[vdW-DF] monoclinic Ge5 Si1 (P21, monoclinic), N-on-Ge substitution (N_Ge) (site 2 of 5), substitution level 1/20 (remark: doubtful: it includes the strain energy of another functional's geometry): substitution energy = 1.2 eV
[LDA] monoclinic SrPO3F (strontium monofluorophosphate) (P21/c, monoclinic), S-on-F substitution (S_F), substitution level 1/4 (remark: doubtful: it includes the strain energy of another functional's geometry): substitution energy = 5.7 eV
[LDA] tetragonal Au2 Ba1 Ca1 (P4/mmm, tetragonal), Zr-on-Ca substitution (Zr_Ca), substitution level 1/8 (remark: doubtful: it includes the strain energy of another functional's geometry): substitution energy = 0.7 eV
[HSE06] orthorhombic palladium monosilicide, Mg-on-Pd substitution (Mg_Pd), substitution level 1/16 (remark: doubtful: it includes the strain energy of another functional's geometry): substitution energy = 2.1 eV
[PET-OMat-S (machine-learned potential)] rhombohedral F6 Rb3 Sb1 (R3, rhombohedral), Sn-on-Sb substitution (Sn_Sb), substitution level 1/4: substitution energy = 0.2 eV
[PET-OMat-S (machine-learned potential)] tetragonal P1 Pd5 Zn1 (P4/mmm, tetragonal), As-on-P substitution (As_P), substitution level 1/4: substitution energy = 0.7 eV
[PBEsol] 2H-YCuO2, Zn-on-Cu substitution (Zn_Cu), substitution level 1/8: substitution energy = 0.9 eV
[MS-B86bl] KLi2AcBi2 (P-3m1), Cd substituting for Li, 1 in 8 (remark: doubtful: it includes the strain energy of another functional's geometry): substitution energy = 0.8 eV
[PET-MAD-S 1.6 (machine-learned potential)] Ga2Al4P5As (Cm), Pb substituting for Al (site 3 of 4), 1 in 12: substitution energy = 2.2 eV
[MS0] TiSi2C3 (Imm2), Ga substituting for Si, 1 in 10 (remark: doubtful: the cell isn't fully relaxed): substitution energy = 2.5 eV
[PET-MAD-S 1.6 (machine-learned potential)] monoclinic I3 Sb1 Zn3 (Pm, monoclinic), As-on-Sb substitution (As_Sb), substitution level 1/4: substitution energy = -0.5 eV
[MACE-MPA-0 (machine-learned potential)] β-Ge3N4 (P63/m), Se substituting for Ge, 1 in 18: substitution energy = 4.9 eV
[r2SCAN+rVV10] hexagonal Bi2 Ge3 O9 (P63/m, hexagonal), Ru-on-Ge substitution (Ru_Ge), substitution level 1/6: substitution energy = 3.7 eV
[PBEsol] hexagonal As2 P3 Ta5 (P-6m2, hexagonal), S-on-P substitution (S_P) (site 2 of 2), substitution level 1/9: substitution energy = -0.1 eV
[r2SCAN+SOC] trigonal Al13 Ba7 (P-3m1, trigonal), Hg-on-Al substitution (Hg_Al) (11-fold site), substitution level 1/26 (remark: doubtful: it includes the strain energy of another functional's geometry): substitution energy = -0.3 eV
[MS0] rhombohedral Li4 Pt3 Si1 (R32, rhombohedral), As-on-Si substitution (As_Si), substitution level 1/4 (remark: doubtful: it includes the strain energy of another functional's geometry): substitution energy = 0.6 eV
[PBEsol] monoclinic H1 K1 O1 (P21/c, monoclinic), Na-on-K substitution (Na_K), substitution level 1/24: substitution energy = 0.3 eV
[PBEsol] trigonal Ir2 Mg3 Si2 Zn1 (P3m1, trigonal), Cd-on-Mg substitution (Cd_Mg) (next to 4 Ir, 4 Mg and 3 Si), substitution level 1/12: substitution energy = 0.5 eV
[rVV10] 1T-titanium disulfide, Sb-on-Ti substitution (Sb_Ti), substitution level 1/9: substitution energy = 4.0 eV
[BEEF-vdW] rhombohedral B1 Ca2 Ir1 (R3m, rhombohedral), C-on-B substitution (C_B), substitution level 1/13 (remark: doubtful: it includes the strain energy of another functional's geometry): substitution energy = 1.5 eV
[rVV10] hexagonal NbSe2 (niobium diselenide) (P63/mmc, hexagonal), Pt-on-Nb substitution (Pt_Nb) (site 2 of 2), substitution level 1/16: substitution energy = 2.0 eV
[mBEEF] monoclinic Ge3 Si5 Sn4 (Pm, monoclinic), Bi-on-Sn substitution (Bi_Sn) (next to 2 Si and 2 Sn), substitution level 1/8 (remark: doubtful: it includes the strain energy of another functional's geometry): substitution energy = 0.9 eV
[r2SCAN] hexagonal Al1 Ga1 In1 N3 (P63mc, hexagonal), Ti-on-In substitution (Ti_In), substitution level 1/8 (remark: doubtful): substitution energy = -2.7 eV
[WC] CuAu-ordered copper aluminum disulfide, Zn-on-Cu substitution (Zn_Cu), substitution level 1/16 (remark: doubtful: it includes the strain energy of another functional's geometry): substitution energy = 1.0 eV
[PBEsol] trigonal As3 Nb1 P3 Ta5 (P3m1, trigonal), B-on-P substitution (B_P) (site 1 of 3), substitution level 1/9: substitution energy = 2.5 eV
[r2SCAN] delta-Al3Ni2, Co-on-Ni substitution (Co_Ni), substitution level 1/18: substitution energy = 0.5 eV
[r2SCAN] monoclinic Ge3 La2 Pt2 (P21/m, monoclinic), K-on-La substitution (K_La) (9-fold site), substitution level 1/8: substitution energy = 2.5 eV
[PBEsol] hexagonal Hf1 Mo1 N3 Zr1 (P-6m2, hexagonal), Nb-on-Zr substitution (Nb_Zr) (site 1 of 2), substitution level 1/8: substitution energy = 0.9 eV
[HSE06] U2Ru2Sn (P4/mbm), Pb substituting for Sn, 1 in 6 (remark: doubtful: it includes the strain energy of another functional's geometry): substitution energy = 0.8 eV
[HSE06] 6H-BaFeO3 (P63/mmc), Si substituting for O (site 1 of 2), 1 in 18 (remark: doubtful: the reference from which the result counts may be unsound): substitution energy = -1.6 eV
[HSE06] Ir3PtGe4 (Pm), Ru substituting for Ir (site 1 of 3), 1 in 12: substitution energy = 0.5 eV
[HSE06] orthorhombic Ba1 Zn2 (Imma, orthorhombic), Sr-on-Ba substitution (Sr_Ba), substitution level 1/8: substitution energy = 0.0 eV